{"compound": "(0001) Ti3C2Sb surface", "space_group": "P63/mmc", "method": "PET-MAD", "machine learning force field (MLFF) energy of nondissociative H2 adsorption at MLFF-relaxed geometries [eV]": -0.25}
{"compound": "(0001) In2Ta2NbSe6 surface", "space_group": "R32", "method": "PET-MAD", "machine learning force field (MLFF) energy of nondissociative H2 adsorption at MLFF-relaxed geometries [eV]": -0.11}